Calculated properties

At the G0W0+BSE level, Al<sub>2</sub>MgO<sub>4</sub> (Cmcm, No. 63) (+0.5% uniaxial strain along [001]) shows an index of refraction n at a wavelength of 589 nm accounting for electron-hole attraction of 1.767. Experimentally, unstrained Al2MgO4 (spinel, Fd-3m) has a refractive index of 1.72 (visible light).
According to HSE06, Ir<sub>3</sub>Mg (Imm2, No. 44) (-2.25% biaxial strain in the (001) plane) has a density of states within about 0.2 eV of the Fermi energy of 0.337 states/eV per atom, a Fermi-surface average of v<sub>F</sub> of 7.467 10⁵ m/s, a strain energy of 26.60 meV/atom and a mean in-plane stress σ<sub>∥</sub> (positive = tensile) of -13.78 GPa.